gaseous Si(NH3) (name: amminesilicon) was studied in ωB97M-V//ωB97X-D3(BJ), where its Si 3p share of the orbital emptied by vertical ionization equals 98 % and its root-mean-square radius of the orbital emptied by vertical ionization equals 1.7 Å.
gaseous SiH2(vinyl) (name: dihydrido(vinyl)silicon) was studied in ωB97M-V//ωB97X-D3(BJ), where its Si 3p share of the orbital emptied by vertical ionization equals 69 %, its C 2p share of the orbital emptied by vertical ionization equals 16 %, its Si 3s share of the orbital emptied by vertical ionization equals 8 %, its H 1s share of the orbital emptied by vertical ionization equals 5 % and its root-mean-square radius of the orbital emptied by vertical ionization equals 1.8 Å.
Within ωB97M-V//ωB97X-D3(BJ), gaseous Si(OH)(OtBu)2 (name: bis(tert-butoxo)(hydroxo)silicon) is found to have a Si 3p share of the orbital emptied by vertical ionization of 30 %, a O 2p share of the orbital emptied by vertical ionization of 29 %, a Si 3s share of the orbital emptied by vertical ionization of 28 %, a share of the orbital emptied by vertical ionization that lies outside the free atoms' occupied shells of 7 % and a root-mean-square radius of the orbital emptied by vertical ionization of 1.7 Å.
gaseous SiH(OH) (name: hydrido(hydroxo)silicon) was studied in ωB97M-V//ωB97X-D3(BJ), where its Si 3p share of the orbital emptied by vertical ionization equals 44 %, its Si 3s share of the orbital emptied by vertical ionization equals 26 %, its H 1s share of the orbital emptied by vertical ionization equals 15 %, its O 2p share of the orbital emptied by vertical ionization equals 11 % and its root-mean-square radius of the orbital emptied by vertical ionization equals 1.6 Å.